CaMg2Cu2 (I4/mmm), Co substituting for Cu, 1 in 10 by HSE12s => D(E) averaged from about 0.4 eV below to about 0.4 eV above EF 0.406 states/eV per atom